Computed values

r2SCAN run on ZnGeO3 ilmenite, at T = 600 K finished: wavenumber below which vibrational modes carry 50% of the heat current = 75 cm⁻¹, wavenumber below which vibrational modes carry 90% of the heat current = 249 cm⁻¹